Simulation summary

Formula; Case; Method; Remark; Result
formation of SiH(ONH2)(SiH3)2 and H2 from NH2OH and SiH2(SiH3)2 in aqueous solution; undissociated molecules at 1 mol/L in pure water, no explicit solvent; ωB97M-V/C-PCM//B3LYP-D4; checked against only a few measurements; Gibbs energy of reaction at 25 °C -38.9 kJ/mol
the aqueous reaction H3PO4 + Si(OH)2(SiH3)2 → Si(OH)2(SiH3)(OP(O)(OH)2) + SiH4; undissociated molecules at 1 mol/L in pure water, no explicit solvent; LC-ωPBE-D3(BJ)/SMD//B3LYP-D4; checked against only a few measurements; Gibbs energy of reaction at 25 °C -112.7 kJ/mol
formation of CH3COOH and Ge(OH)3(OSnH3) from CH3C(O)OOH and Ge(OH)3(SnH3) in aqueous solution; undissociated molecules at 1 mol/L in pure water, no explicit solvent; DLPNO-CCSD(T)/CBS//B3LYP-D4 plus ωB97M-V/SMD solvation; checked against only a few measurements; Gibbs energy of reaction at 25 °C -367.8 kJ/mol
reaction H3PO4 + Si(OH)3(NHSiH3) → SiH3(NH2) + Si(OH)3(OP(O)(OH)2) in water; undissociated molecules at 1 mol/L in pure water, no explicit solvent; ωB97M-V/SMD//B3LYP-D4; checked against only a few measurements; "Gibbs energy of reaction at 25 °C -30.0 kJ/mol; electronic energy of reaction -33.7 kJ/mol"
formation of SiF(OH)(GeH3)2 and GeH4 from SiF(GeH3)3 and H2O in aqueous solution; undissociated molecules at 1 mol/L in pure water, no explicit solvent; PBE0-D3(BJ)/SMD//B3LYP-D4; checked against only a few measurements; Gibbs energy of reaction at 25 °C -70.5 kJ/mol
process H2O + Ti(OH)3(OTiF(OH)2) → TiF(OH)3 + Ti(OH)4 in the aqueous phase; undissociated molecules at 1 mol/L in pure water, no explicit solvent; ωB97M-V/C-PCM//B3LYP-D4; checked against only a few measurements; Gibbs energy of reaction at 25 °C 3.8 kJ/mol
formation of SiF3(SiH3) and H2 from HF and SiHF2(SiH3) in aqueous solution; undissociated molecules at 1 mol/L in pure water, no explicit solvent; DLPNO-CCSD(T)/CBS//B3LYP-D4 plus ωB97M-V/SMD solvation; "checked against only a few measurements; the continuum hydrates HF too weakly"; Gibbs energy of reaction at 25 °C -121.9 kJ/mol
aqueous-phase reaction of Ga(OH)2(OGaF2(H2O))(H2O) with H2O to give GaF2(OH)(H2O) and Ga(OH)3(H2O); undissociated molecules at 1 mol/L in pure water, no explicit solvent; ωB97M-V/C-PCM//B3LYP-D4; checked against only a few measurements; Gibbs energy of reaction at 25 °C 43.4 kJ/mol
formation of Si(OH)(CH3)3 and SiH3(OH) from Si(CH3)3(OSiH3) and H2O in aqueous solution; undissociated molecules at 1 mol/L in pure water, no explicit solvent; DLPNO-CCSD(T)/CBS//B3LYP-D4 plus ωB97M-V/SMD solvation; checked against only a few measurements; Gibbs energy of reaction at 25 °C 9.7 kJ/mol
the aqueous reaction HF + Sn(OH)3(OSi(OH)3) → Si(OH)4 + SnF(OH)3; undissociated molecules at 1 mol/L in pure water, no explicit solvent; r2SCAN-D4/SMD//B3LYP-D4; "checked against only a few measurements; the continuum hydrates HF too weakly"; Gibbs energy of reaction at 25 °C -33.4 kJ/mol
process H2O + Si(OH)3(OS(O)2(OH)) → H2SO4 + Si(OH)4 in the aqueous phase; undissociated molecules at 1 mol/L in pure water, no explicit solvent; ωB97M-V/SMD//B3LYP-D4; checked against only a few measurements; "Gibbs energy of reaction at 25 °C -14.4 kJ/mol; electronic energy of reaction 3.3 kJ/mol"
formation of GeH2(OH)2 and SnH4 from H2O and GeH2(OH)(SnH3) in aqueous solution; undissociated molecules at 1 mol/L in pure water, no explicit solvent; LC-ωPBE-D3(BJ)/SMD//B3LYP-D4; checked against only a few measurements; Gibbs energy of reaction at 25 °C -6.7 kJ/mol